Calculated properties

We ran the study of doping limits (r²SCAN, against HSE06's band edges) on ZnBe<sub>2</sub>Te<sub>3</sub> (space group Cc) and found that its n-type doping limit below the CBM is 0.871 eV and its E<sub>F</sub> − E<sub>V</sub> at the p-type doping limit is -0.80 eV.